DFT results

W diffusion along the Σ3(112)[1-10] symmetric tilt GB in fcc Rh | RPBE (remark: the same calculation in r2SCAN missed its lab check) | energy of substitutional W above the most favourable W configuration there 0.00 eV | energy difference between the substitutional W–vacancy pair on Rh sites and the most stable state of W there 1.35 eV | E(W interstitial or interstitialcy) − E(most stable W state there) 2.51 eV